Computed values

compound	space group	system	method	result	expt.
B2 CoAl	-	-0.8% biaxial strain in the (001) plane	GGA-PBEsol	density 6.397 g cm⁻³; mean nearest-neighbour (NN) spacing 2.438 angstrom; minimum first-shell distance around Al 2.438 angstrom; longest Al–X distance (X = first-shell neighbor) 2.438 angstrom; out-of-plane strain normal to (001) 0.762 %	unstrained CoAl (B2, Pm-3m): density 6.14 g/cm³ (from lattice parameters)
L11 NiCu	R-3m	-	GGA-PBEsol	density 9.433 g cm⁻³; mean nearest-neighbour (NN) spacing 2.472 angstrom; cell length a 2.472 angstrom; lattice parameter c 12.20 angstrom; average of the 12 shortest interatomic distances from the Ni site 2.478 angstrom	-